DFT results

1. scandium rhodium platinum boride (ScRh2PtB) (space group P4/mmm), point defect Rh_{Pt}⁰, relative to the pure elements, supercell of 30 atoms: HSE (remark: doubtful: it includes the strain energy of another functional's geometry) energy of formation 0.11 eV
2. niobium chromium silicide (NbCrSi) (space group P-62m), (10-10) surface, 22.8 Å slab: SevenNet-l3i5 (machine-learned potential) E_surf 2.36 J/m2
3. Zn8CS7 (space group Cm), close pair: r²SCAN shortest C–C distance 3.317 Å
4. NaPdO6I (space group P312), (11-20) surface, 5.1 Å film: WC (remark: doubtful: it includes the strain energy of another functional's geometry) E_surf 1.34 J/m2
5. Co6Hf3B3SiGe2 (space group Fmm2): r²SCAN+rVV10 atomic volume 11.7 Å3/atom
6. Au4In7Bi (space group P-43m), neutral In vacancy (site 2 of 3), 24-atom cell: r²SCAN mean radial shift ⟨Δr⟩ of the defect's first neighbours (negative if inward) 0.051 Å, maximum change in position of a host atom 0.139 Å
7. Ca-Pt-Al compound Ca2PtAl3 (space group R-3m): OFR2 electronic DOS in a window of about ±0.4 eV centered on the Fermi energy 0.448 states/eV per atom
8. Zn-Ga-Al compound Zn2Ga2Al3 (space group C2/m), (1 0 0) surface, 11.4 Å slab: r²SCAN electronic DOS in a window of about ±0.2 eV centered on the Fermi energy 0.358 states/eV per atom
9. GaTi4C2Se (space group P-6m2), vanadium substitutional on titanium (site 2 of 2), 1-in-16 replacement: MACE-MPA-0 (machine-learned potential) substitution energy 0.51 eV
10. Hf-Ni-Cu compound HfNi2Cu (space group I4/mmm), point defect Sc_{Hf}, 1-in-8 replacement: r²SCAN lattice parameter a 3.789 Å, lattice constant c 7.249 Å, doped-site bond distance d_avg, averaged over the 12 nearest neighbours 2.643 Å, change in cell volume per atom -0.179 %
11. Y-Mn-Ga compound Y2MnGa3 (space group P63/mmc), (10-10) surface, 14.3 Å slab: r²SCAN+rVV10 magnetization M 0.59 μ_B/atom
12. Ga2In2P3As (space group R3m), point defect H_{i}⁰, 48 atoms per supercell: HSE calculated gap between the highest occupied and lowest unoccupied levels 0.000 eV